{"formula": "Al2GeTe", "sg": "I-42d", "xc": "r2SCAN+rVV10", "blueshift of the highest-frequency Raman-active mode under 1% linear compression [cm^-1]": 13.2}
{"formula": "Ge5Rh3Sc2", "sg": "C2/c", "xc": "r²SCAN", "blueshift of the highest-frequency Raman-active mode under 1% linear compression [cm^-1]": 17.8}
{"formula": "Ge4La3Rh4", "sg": "Immm", "xc": "r²SCAN", "blueshift of the highest-frequency Raman-active mode under 1% linear compression [cm^-1]": 15.7}
{"formula": "Nb2NiSi2", "sg": "P4/mbm", "xc": "r²SCAN", "blueshift of the highest-frequency Raman-active mode under 1% linear compression [cm^-1]": 21.9}
{"formula": "GeSc2Te4", "sg": "C2/m", "xc": "r²SCAN", "blueshift of the highest-frequency Raman-active mode under 1% linear compression [cm^-1]": 6.18}
{"formula": "SiTc2", "sg": "Pnma", "xc": "r²SCAN", "blueshift of the highest-frequency Raman-active mode under 1% linear compression [cm^-1]": 18.8}